When reacted acetylacetone (enol) (turned into C5H9O2 (with H from the slab, on Si)) on α-cristobalite SiO2(101) with surface Si-H at 4.9 per square nanometre (coverage = 0.61/nm2) is calculated with r2SCAN on r2SCAN+rVV10 geometries (remark: other products may be lower), the adsorbate-induced VL shift vs. the surface before adsorption is -0.11 eV.